Calculated properties

orthorhombic yttrium orthoferrite
functional: GW (G0W0 from r2SCAN)
theoretical minimum direct band gap: 2.93 eV
theoretical band-gap energy (incl. SOC): 2.86 eV
quasiparticle weight at the valence band maximum: 0.72
quasi-particle pole strength at the conduction band bottom: 0.65
measured: band gap = 2.6 eV, band gap = 2.58 eV (indirect, n-type)

Na3Fe2SnO6 in C2
functional: r2SCAN+U
theoretical minimum direct band gap: 1.44 eV
theoretical band-gap energy (incl. SOC): 1.44 eV

AgPdSbO₄ in Imma
functional: HSE06 hybrid DFT
theoretical minimum direct band gap: 1.60 eV
theoretical band-gap energy (incl. SOC): 1.59 eV
theoretical smallest direct gap including spin–orbit coupling (SOC): 1.59 eV

FeSeCl₇ in P1
functional: r2SCAN+U+rVV10
theoretical minimum direct band gap: 2.66 eV

CsRb₃K₂F₆ in C2/m
functional: HSE06 hybrid DFT
theoretical minimum direct band gap: 7.58 eV
theoretical band-gap energy (incl. SOC): 7.55 eV

indium sulfide bromide in P2₁/c
functional: r2SCAN+rVV10
theoretical minimum direct band gap: 2.67 eV

Ag₂ZrSeS₂ in C2/m
functional: HSE06 hybrid DFT
theoretical minimum direct band gap: 1.79 eV
theoretical band-gap energy (incl. SOC): 1.66 eV

C10H20Br2GeS4 in P2/c
functional: HSE06 hybrid DFT
theoretical minimum direct band gap: 4.06 eV
theoretical band-gap energy (incl. SOC): 3.67 eV

RbFe(HPO₃)₂ in P6₃mc
functional: HSE06 hybrid DFT
theoretical minimum direct band gap: 3.74 eV

C₆H₁₆N₆NiS₂ in P1̄
functional: HSE06 hybrid DFT
theoretical minimum direct band gap: 3.49 eV
theoretical band-gap energy (incl. SOC): 3.43 eV

BaAg2GeSe3S in Cm
functional: HSE06 hybrid DFT
theoretical minimum direct band gap: 1.49 eV
theoretical band-gap energy (incl. SOC): 1.05 eV

LaAsO₃ in P2₁/c
functional: HSE06 hybrid DFT
theoretical minimum direct band gap: 4.92 eV
theoretical band-gap energy (incl. SOC): 4.93 eV

NaTl₃Mo₂O₈ in P3̄m1
functional: HSE06 hybrid DFT
theoretical minimum direct band gap: 4.59 eV
theoretical band-gap energy (incl. SOC): 4.22 eV
theoretical smallest direct gap including spin–orbit coupling (SOC): 4.39 eV

KBrCl₆ in C2/m
functional: HSE06 hybrid DFT
theoretical minimum direct band gap: 3.20 eV
theoretical band-gap energy (incl. SOC): 3.14 eV

Ca₅Nb₄O₁₅ in P3̄m1
functional: GW (G0W0 from r2SCAN)
theoretical minimum direct band gap: 4.56 eV
quasiparticle weight at the valence band maximum: 0.75
quasi-particle pole strength at the conduction band bottom: 0.79
theoretical band-gap energy (incl. SOC): 4.45 eV
theoretical smallest direct gap including spin–orbit coupling (SOC): 4.51 eV

K₂Ca₂WO₆ in C2/m
functional: r2SCAN meta-GGA
theoretical minimum direct band gap: 3.87 eV
theoretical band-gap energy (incl. SOC): 3.80 eV

C₁₀H₆Cd₂O₁₀ in C2/c
functional: HSE06 hybrid DFT
theoretical minimum direct band gap: 4.04 eV
theoretical band-gap energy (incl. SOC): 4.02 eV

CuTeF₆ in P1̄
functional: r2SCAN+U
theoretical minimum direct band gap: 1.54 eV
theoretical band-gap energy (incl. SOC): 1.51 eV

MnVSbO₆ in Pbcn
functional: HSE06 hybrid DFT
theoretical minimum direct band gap: 2.37 eV
theoretical band-gap energy (incl. SOC): 2.08 eV

CsAgGeF₆ in P312
functional: HSE06 hybrid DFT
theoretical minimum direct band gap: 5.08 eV
theoretical band-gap energy (incl. SOC): 4.95 eV
theoretical smallest direct gap including spin–orbit coupling (SOC): 4.95 eV

Na₂AgZrF₈ in Cmmm
functional: r2SCAN meta-GGA
theoretical minimum direct band gap: 1.36 eV

YbCd₄O(BO₃)₃ in Cm
functional: HSE06 hybrid DFT
theoretical minimum direct band gap: 3.88 eV

CsCuZnTe₂ in Cmme
functional: HSE06 hybrid DFT
theoretical minimum direct band gap: 2.70 eV
theoretical band-gap energy (incl. SOC): 2.25 eV
theoretical smallest direct gap including spin–orbit coupling (SOC): 2.46 eV

BiMg₂O₂(PO₄) in Cmcm
functional: HSE06 hybrid DFT
theoretical minimum direct band gap: 5.08 eV
theoretical band-gap energy (incl. SOC): 4.63 eV
theoretical smallest direct gap including spin–orbit coupling (SOC): 4.63 eV

Rb2TlRhCl6 in Fm-3m
functional: HSE06 hybrid DFT
theoretical minimum direct band gap: 2.44 eV
theoretical band-gap energy (incl. SOC): 2.31 eV
theoretical smallest direct gap including spin–orbit coupling (SOC): 2.31 eV

In(SeO₃)F in P1̄
functional: HSE06 hybrid DFT
theoretical minimum direct band gap: 4.84 eV
theoretical band-gap energy (incl. SOC): 4.57 eV

SrCa₂Sb₂ in P3̄m1
functional: HSE06 hybrid DFT
theoretical minimum direct band gap: 2.42 eV
theoretical band-gap energy (incl. SOC): 1.65 eV
theoretical smallest direct gap including spin–orbit coupling (SOC): 2.34 eV

LiScTiO₄ in Imma
functional: HSE06 hybrid DFT
theoretical minimum direct band gap: 4.17 eV
theoretical band-gap energy (incl. SOC): 4.17 eV

Fr2YCuBr6 in Fm-3m
functional: HSE06 hybrid DFT
theoretical minimum direct band gap: 4.36 eV
theoretical band-gap energy (incl. SOC): 4.04 eV
theoretical smallest direct gap including spin–orbit coupling (SOC): 4.31 eV

KTl₂GaI₄ in P2/m
functional: HSE06 hybrid DFT
theoretical minimum direct band gap: 2.54 eV
theoretical band-gap energy (incl. SOC): 2.28 eV
theoretical smallest direct gap including spin–orbit coupling (SOC): 2.28 eV

CsUSe2F in P21/m
functional: HSE06 hybrid DFT
theoretical minimum direct band gap: 2.58 eV

HgAl2Cl8 in C2/c
functional: HSE06 hybrid DFT
theoretical minimum direct band gap: 3.95 eV
theoretical band-gap energy (incl. SOC): 3.94 eV
theoretical smallest direct gap including spin–orbit coupling (SOC): 3.94 eV